First-principles data

Task: estimate the DFT-PBEsol result for rhombohedral aluminum carbide (-1.5% biaxial strain in the (0001) plane).
Answer: hole mass (harmonic mean over directions) 0.758 m_e, energy relative to the unstrained cell 7.326 meV/atom and mean in-plane stress, positive in tension -7.002 GPa

Q: What does DFT-PBEsol give for Pb$_4$GeSeTe$_4$ (space group R3m, no. 160)?
A: The hole mass (harmonic mean over directions) is 0.212 m_e.

Q: What does PBE+D3 give for Ag2PbAsI (space group P3m1)?
A: The hole mass (harmonic mean over directions) is 0.268 m_e, the shear modulus (Hill average) is 6.71 GPa, the Young's modulus (Hill average) is 18.89 GPa, the elastic constant C11 is 49.48 GPa and the elastic constant C12 is 31.11 GPa.

Q: What does DFT-PBE give for scandium indium gallium oxide (ScInGa$_2$O$_6$) (space group P$\bar{3}$m1, no. 164)?
A: The hole mass (harmonic mean over directions) is 2.210 m_e.

Q: What does PBE+D3 give for KO3Br (space group R3m)?
A: The hole mass (harmonic mean over directions) is 2.353 m_e.

Q: What does DFT-PBEsol give for cubic perovskite calcium stannate (remark: doubtful)?
A: The hole mass (harmonic mean over directions) is 1.006 m_e.

Q: What does DFT-PBE give for cubic strontium fluoride (space group Fm$\bar{3}$m, no. 225) (remark: doubtful)?
A: The hole mass (harmonic mean over directions) is 2.267 m_e.

Task: estimate the DFT-r2SCAN result for NaAuC$_2$N$_2$ (space group R$\bar{3}$, no. 148) (+0.5% biaxial strain in the (0001) plane) (remark: doubtful).
Answer: hole mass (harmonic mean over directions) 0.441 m_e

Q: What does DFT-PBE give for indium aluminum phosphide (InAl$_3$P$_4$) (space group R3m, no. 160) (+1.5% biaxial strain in the (10-10) plane)?
A: The hole mass (harmonic mean over directions) is 0.337 m_e, the energy relative to the unstrained cell is 4.615 meV/atom and the mean in-plane stress, positive in tension is 2.209 GPa.

Q: What does PBE+D3(BJ) give for lanthanum lutetium aluminum oxide (LaLuAl$_2$O$_6$) (space group Pmma, no. 51) (-1.2% biaxial strain in the (010) plane)?
A: The hole mass (harmonic mean over directions) is 1.459 m_e.

Q: What does DFT-PBEsol give for lithium lanthanum vanadium oxide (LiLaV$_2$O$_7$) (space group I$\bar{4}$m2, no. 119) (remark: doubtful: the gap is so narrow that the bands may be inverted)?
A: The hole mass (harmonic mean over directions) is 1.312 m_e.

Task: estimate the DFT-r2SCAN result for natrite (sodium carbonate).
Answer: hole mass (harmonic mean over directions) 3.039 m_e

Task: estimate the DFT (LDA) result for hafnium titanium selenide (HfTiSe$_4$) (space group Pc, no. 7) (remark: doubtful: the gap is so narrow that the bands may be inverted).
Answer: hole mass (harmonic mean over directions) 0.815 m_e

Q: What does rev-vdW-DF2 give for B$_2$NP (space group C2/m, no. 12)?
A: The hole mass (harmonic mean over directions) is 0.524 m_e.

Task: estimate the DFT-PBE result for cadmium mercury zinc sulfide (CdHgZn$_2$S$_4$) (space group Cm, no. 8) (-3.6% biaxial strain in the (010) plane).
Answer: hole mass (harmonic mean over directions) 0.335 m_e, energy relative to the unstrained cell 18.02 meV/atom and mean in-plane stress, positive in tension -3.220 GPa

Q: What does DFT-PBEsol give for cadmium zinc oxide (CdZn$_4$O$_5$) (space group Cm, no. 8) (+0.8% biaxial strain in the (001) plane) (remark: doubtful: the gap is so narrow that the bands may be inverted)?
A: The hole mass (harmonic mean over directions) is 0.182 m_e.

Q: What does r2SCAN+D3(BJ) give for Al4P3As (space group Cm)?
A: The hole mass (harmonic mean over directions) is 0.342 m_e, the shear modulus (Hill average) is 50.09 GPa, the Young's modulus (Hill average) is 126.5 GPa, the Poisson's ratio (Hill average) is 0.263 and the Vickers hardness (empirical estimate) is 7.564 GPa.

Task: estimate the PBEsol+D3(BJ) result for BiTeF (space group P6$_3$mc, no. 186).
Answer: hole mass (harmonic mean over directions) 0.344 m_e, shear modulus (Hill average) 9.61 GPa, Young's modulus (Hill average) 26.82 GPa, elastic constant C11 76.79 GPa and elastic constant C12 32.74 GPa

Task: estimate the DFT-r2SCAN result for Janus SnSSe (space group P3m1, no. 156).
Answer: hole mass (harmonic mean over directions) 0.695 m_e

Q: What does DFT (LDA) give for AlCdInO4 (space group R3m)?
A: The hole mass (harmonic mean over directions) is 2.414 m_e.

Q: What does PBEsol+D3(BJ) give for CaZn2P2 (space group P-3m1) (-1% biaxial strain in the (0001) plane)?
A: The hole mass (harmonic mean over directions) is 0.220 m_e, the energy relative to the unstrained cell is 2.550 meV/atom and the mean in-plane stress, positive in tension is -2.083 GPa.

Task: estimate the DFT-PBEsol result for Zn$_7$S$_4$Se$_3$ (space group R3m, no. 160) (+0.8% biaxial strain in the (0001) plane).
Answer: hole mass (harmonic mean over directions) 0.353 m_e, energy relative to the unstrained cell 1.006 meV/atom and mean in-plane stress, positive in tension 1.129 GPa

Q: What does PBE+D3+SOC give for ordered MgS0.25Se0.25Te0.5 (space group Pm, No. 6) (at 1.5 GPa) (remark: doubtful)?
A: The hole mass (harmonic mean over directions) is 0.673 m_e.

Task: estimate the DFT-PBE result for sodium niobium sulfide (NaNbS$_2$) (space group P6$_3$/mmc, no. 194) (-1.5% biaxial strain in the (10-10) plane).
Answer: hole mass (harmonic mean over directions) 0.642 m_e, energy relative to the unstrained cell 4.698 meV/atom and mean in-plane stress, positive in tension -2.606 GPa

Q: What does PBE+D3(BJ) give for gallium aluminum arsenide (GaAl$_4$As$_5$) (space group Imm2, no. 44)?
A: The hole mass (harmonic mean over directions) is 0.211 m_e.

Task: estimate the DFT-r2SCAN result for orthorhombic Li2TiMoO6 (space group Pmm2, No. 25) (remark: doubtful).
Answer: hole mass (harmonic mean over directions) 1.853 m_e

Q: What does DFT-PBEsol give for SiZr$_2$SnO$_8$ (space group Amm2, no. 38) (remark: doubtful)?
A: The hole mass (harmonic mean over directions) is 2.232 m_e.

Task: estimate the DFT-PBEsol result for InGaScAlO$_6$ (space group Cm, no. 8) (+1.5% biaxial strain in the (001) plane) (remark: doubtful).
Answer: hole mass (harmonic mean over directions) 3.008 m_e

Task: estimate the revTPSS result for HfSi$_3$O$_8$ (space group Cmmm, no. 65).
Answer: hole mass (harmonic mean over directions) 1.633 m_e

Q: What does r2SCAN+D4 give for strontium beryllium oxide (SrBeO$_2$) (space group Cmcm, no. 63)?
A: The hole mass (harmonic mean over directions) is 1.367 m_e.

Q: What does DFT-PBEsol give for indium gallium yttrium nitride (InGa$_4$YN$_6$) (space group P3m1, no. 156)?
A: The hole mass (harmonic mean over directions) is 0.599 m_e.

Q: What does PBE+D3(BJ) give for WMo$_3$S$_3$Se$_5$ (space group P3m1, no. 156) (+0.8% biaxial strain in the (0001) plane)?
A: The hole mass (harmonic mean over directions) is 0.897 m_e, the energy relative to the unstrained cell is 1.684 meV/atom and the mean in-plane stress, positive in tension is 1.912 GPa.